DFT results

reaction Ti(CH3CH(CH2)CH3)CpCl2* + H* → TiCpCl2* + CH3CH(CH3)CH3* on Al-terminated γ-TiAl(110) | rev-vdW-DF2 (remark: this method puts whole depositions too far uphill) | ΔE_rxn (species adsorbed separately): -0.86 eV
clean Cu(111), reaction [C6H13S]* + Ru(tmm)(CO)3 → [C6H13S]Ru(tmm)(CO)2* + CO (Ru(tmm)(CO)3 = tricarbonyl(trimethylenemethane)ruthenium) at a full inhibitor layer of hexanethiol (bound by HexSH → C6H13S* + ½ H2; 6.1 per nm²), less one molecule per cell,, 1.48 nm² surface unit cell, gas-phase pressure of 10 Pa | transition-state theory on r²SCAN+rVV10 (remark: not checked against measurements; a structure isn't fully relaxed; from a constrained structure, not a true saddle; the final products' energy is unknown; with estimated vibrations) | log10 of the net rate per site in s⁻¹ at 150 °C, ignoring competing reactions: -33.7 | log10 of the net rate per site in s⁻¹ at 250 °C, ignoring competing reactions: -27.4 | log10 of the net rate per site in s⁻¹ at 350 °C, ignoring competing reactions: -23.1
yttrium- and cerium-doped Pca2_1 ZrO2 with the two dopants on 12.5% and 6.25% of the cation sites respectively and 3.12% of the O sites vacant for charge compensation, zero external stress, single Zr26Y4Ce2O62 SQS cell, concerted ferroelectric switching via tetragonal geometry | HSE06 on r²SCAN+rVV10 geometries (remark: not checked against measurements; the polar phase is strongly distorted; includes an atom's hop to another site; the path passes a structure below both polar states) | transition-state energy for polarization switching, relative to the initial polar state: 9.3 meV per formula unit
wurtzite GaN, Mn_Ga defect, 1 × 10^20 defects per cm^3, each with charge -1 and 5 unpaired electrons, no scattering by free carriers, mean over crystal directions | HSE06 (partly with r²SCAN force constants) + T-matrix and Boltzmann transport (remark: the same calculation in r2SCAN missed its lab check on dopants that give free carriers; the defect's scattering is probably a little low; leaves out scattering by the defect's spin or reorientation) | lattice thermal conductivity κ_L at room temperature including only the force-constant perturbation of the defect: 164 W/(m·K)
3R-MoS2 (space group R3m), Si on Mo's site | r²SCAN+rVV10 with HSE06 band edges | ε(0/1−) − E_v: 0.40 eV | E_c − ε(0/1−): 1.03 eV | ε(1−/2−) − E_v: 0.76 eV | E_c − ε(1−/2−): 0.67 eV
amorphous HfO2 (6.7 F nm⁻²), reaction Hf* + F* + HBr(g) → HfBr* + HF(g) at a top Hf atom (originally bonded to 5 F and 1 O), cell area 1.19 nm² | HSE06-D3(BJ)//r²SCAN+rVV10 (remark: not checked against measurements; one patch of a glass that a learned potential made; the surface is metastable, as it has a lower form) | reaction energy of the ligand uptake step: -0.06 eV
diamond cubic Si (space group Fd-3m), Ge on Si's site next to interstitial N, charge 0, Cs symmetry, local vibrational mode: the highest of 3 found about its light atoms | r2SCAN (remark: further local modes may be missing) | ν_harm(¹⁵N) − ν_harm(¹⁴N) for isotopic substitution of the defect N: -22.9 cm^-1 | harmonic frequency shift on substituting ³⁰Si for ²⁸Si at a neighboring site 1.73 Å from the defect N atom: -3.7 cm^-1
the gas-phase reaction CH2CHCCH → CHCHCCH + H | ωB97M(2)//PBE0-D3(BJ) (remark: not checked against measurements) | ΔH_rxn at 298 K: 475.7 kJ/mol
electron-induced breakup of a free NbH5 molecule into structurally rearranged NbH4⁺, a neutral hydrogen atom and 2 outgoing electrons | ωB97M-V//ωB97X-D3(BJ) (remark: not checked against measurements) | thermochemical threshold at 0 K: 10.02 eV
Ge–Si bond oxidation by peracetic acid in water (GeH(GeH3)2–SiH3 cluster model of SiGe), extra explicit H2O: 3, etchant: 1 mol/L, mechanism: one-step oxidation | LC-ωPBE-D3(BJ)/SMD//B3LYP-D4 (remark: this method missed its lab check; ωB97M-V's barriers for Ge and SiGe are far above those from measured etch rates) | effective activation Gibbs energy at 25 °C (maximum rise above the lowest preceding minimum, reactants included): 126.0 kJ/mol | decadic logarithm of the Eyring–Polanyi rate per bond in s⁻¹ at 25 °C with etchant at 1 mol dm⁻³: -9.3
hydroxylated anatase TiO2(001), with 4.7 terminal OH per nm², F atom (in C2F3O2; bonded to C; one of 3 alike) of the adsorbed product of the step OH* + CF3COOH → O2CCF3* + H2O, coverage 0.78 per nm² | r²SCAN on r²SCAN+rVV10 geometries (remark: the real surface's full reconstruction is left out; the product may have lower forms) | ground-state Bader charge of F: -0.66 e | final-state partial charge on F from Bader analysis, including the charge of the core hole: 0.08 e | adsorbate Bader electron gain in the core-hole state (overstates charge transfer): 0.13
Ga2O3 (amorphous), Ga atom (bonded to 4 O; 3.70 Å from the defect) at an O vacancy (charge 0; the missing O was bonded to 3 Ga; nearest metals Ga at 1.7 Å, Ga at 1.9 Å, Ga at 3.1 Å, Ga at 3.2 Å and Ga at 3.7 Å) | r2SCAN (remark: such values missed their lab check; a learned potential made the glass; includes a lasting rearrangement of the glass; the sign means little, as η is near 1) | ⁷¹Ga quadrupole coupling constant (C_Q): 17.7 MHz | asymmetry parameter η of the electric field gradient tensor: 0.92
W(110) with a terrace Cl density of 3.5 per nm², etch step *WCl5 + *Cl → WCl6(g) (the W is an adatom, and takes Cl from the terrace), cell area 1.13 nm² | rev-vdW-DF2//r²SCAN+rVV10 (remark: not checked against measurements) | E_rxn to the isolated products: 6.92 eV
reaction Ir(EtCp)(cod)(g) + 9/2 H2(g) → Ir(s) + 15/2 C2H4(g), cod: 1,5-cyclooctadiene | RPBE//rev-vdW-DF2 (remark: this method missed its lab check, putting depositions too far uphill) | ZPE-uncorrected reaction energy (electronic energies only): 0.51 eV | ΔG_rxn (200 °C, each gas at 1 bar): -1.84 eV | ΔG_rxn (300 °C, each gas at 1 bar): -2.40 eV | ΔG_rxn (400 °C, each gas at 1 bar): -2.94 eV
gaseous SiH3(OiPr), name: isopropoxysilane | binary-encounter-Bethe (BEB) theory on Hartree-Fock orbitals with an ωB97M-V threshold (remark: not checked against measurements) | peak total electron-impact ionisation cross-section: 13.1 Å² | peak position of the electron-impact ionization cross section: 76 eV
reactant complex of the gas-phase ligand exchange MoOF4 + SiH3N(CH3)2 → MoO(N(CH3)2)F3 + SiH3F, total electron spin 0 | ωB97M-V//ωB97X-D3(BJ) (remark: not checked against measurements) | enthalpy at 298 K with respect to the infinitely separated reactants: -85.3 kJ/mol
amorphous In-Ga-Zn oxide (In:Ga:Zn = 1:1:4), O atom (bonded to 1 In, 1 Ga and 2 Zn; 3.05 Å from the defect) at interstitial H (charge -1; as H on metal; nearest metals Zn at 1.7 Å, Zn at 1.7 Å, In at 2.8 Å, Ga at 3.0 Å and Zn at 3.4 Å) | HSE06 on r²SCAN geometries (remark: such values missed their lab check; a learned potential made the glass; usually not the lowest form at this charge) | oxygen-17 quadrupolar coupling C_Q: 2.02 MHz
amorphous In-Ga-Zn oxide (In:Ga:Zn = 2:1:1), In atom (bonded to 6 O at 2.10 to 2.37 Å), defect-free, quenched sample 5 | HSE06 on r²SCAN geometries (remark: such values missed their lab check, which had only other elements; a learned potential made the glass) | C_Q (e²qQ/h) of ¹¹⁵In: -238 MHz
AlRh (space group Pm-3m), interstitial B diffusion | r²SCAN+rVV10 + harmonic transition-state theory on rescaled r²SCAN geometries and vibrations (remark: not checked against measurements; most of the impurity would be trapped at vacancies, so a measured diffusivity would be lower) | log₁₀ D (D in m²/s) at 100 °C: -15.9 | log₁₀ D (D in m²/s) at 400 °C: -11.7 | log₁₀ D (D in m²/s) at 800 °C: -9.7 | activation energy for diffusion from the Arrhenius slope at 400 °C: 0.71 eV | common logarithm of the diffusion frequency factor D₀ in m²/s at 400 °C: -6.4
amorphous InGaZnO4 (cooled at 270 K/ps), O atom (bonded to 2 In and 1 Ga; 3.10 Å from the defect) at an O vacancy (charge 0; the missing O was bonded to 1 In, 1 Ga and 2 Zn; nearest metals Zn at 1.7 Å, Zn at 1.7 Å, Ga at 1.7 Å, In at 2.4 Å and In at 3.4 Å) | r2SCAN (remark: such values missed their lab check; a learned potential made the glass; includes a lasting rearrangement of the glass) | oxygen-17 quadrupolar coupling C_Q: 4.68 MHz | asymmetry parameter η of the electric field gradient tensor: 0.58
gas-phase dissociation iPr⁻ → CH3CH⁻ + CH3, parent molecule: isopropyl radical | ωB97M-V//ωB97X-D3(BJ) (remark: not checked against measurements; more diffuse functions might bind the anion more; the ion is at best metastable) | 0 K dissociation energy: 3.57 eV
α-As2Te3 (space group C2/m), P_As defect, Wyckoff letter i, multiplicity 4, bonded to 3 Te, mean bond length 2.67 Å | HSE06 | shortest P–Te bond length, q = 0: 2.48 Å | distance of the P atom from the lattice site, charge 0: 0.11 Å
RhCl(PF3)2* on Cl-precovered Rh(111), 6.4 Cl nm⁻², A = 1.57 nm² | rev-vdW-DF2 | sum of net atomic Bader charges over the adsorbate: -0.09 e | adsorption-induced work function shift Δφ: 0.27 eV | harmonic ν_max of the adsorbate: 854 cm^-1
MoOBr2 adsorbed on Si-terminated Mo3Si(110) | detailed balance with unit sticking on RPBE//rev-vdW-DF2 (remark: the same calculation in rev-vdW-DF2 missed its lab check on binding energies) | log10 of the rate constant for desorption in s⁻¹ at 200 °C: -5.4 | log10 of the rate constant for desorption in s⁻¹ at 300 °C: -1.2 | log10 of the rate constant for desorption in s⁻¹ at 400 °C: 1.7